[r2SCAN+U] Mg2HfV2O6 (space group Pnma, #62): enthalpy of formation = -2.9 eV per atom
[DFT (r2SCAN)] Zn3WO6 (space group P1): enthalpy of formation = -1.9 eV per atom
[r2SCAN+U] ZnCo2O4 (space group Imma), no spin: enthalpy of formation = -1.2 eV per atom
[optB88-vdW] Ti2CrCoAs2 (space group P2_1/m, #11): enthalpy of formation = -0.7 eV per atom